| Crystal | Space group | Method | Remark | Pockels coefficient (r61) [pm/V] | Pockels coefficient (r63) [pm/V] | Pockels coefficient (r22) [pm/V] | Pockels coefficient (r52) [pm/V] | Pockels coefficient (r12) [pm/V] | Pockels coefficient (r41) [pm/V] |
|---|---|---|---|---|---|---|---|---|---|
| Zn<sub>4</sub>V<sub>2</sub>O<sub>9</sub> | P2<sub>1</sub>, no. 4 | r²SCAN | signs depend on the cell's orientation | 1.42 | -0.86 | 0.76 | -0.75 | 0.71 | -0.65 |